H interstitial (H_i) near the interface, o-Hf₀.₅Zr₀.₅O₂(100) on a-SiO₂ (interface 1, 2.3 Å deep in orthorhombic Hf₀.₅Zr₀.₅O₂, binds 1 O when in charge state +1 and 1 Si when in charge state -1) was studied in DFT-HSE06 (remark: one site in one model; the H stays a proton, with its electrons on the stack's own atoms; this method missed its lab check), where its isotropic 91Zr hyperfine parameter at the most spin-polarized atom in charge state 0 equals 86.4 MHz.